Calculated properties

Formula	Symmetry	System	Functional	Cleavage energy Ecl [J/m^2]
ZnB2C8N8	#164	sheet, 1-layer	rev-vdW-DF2	0.39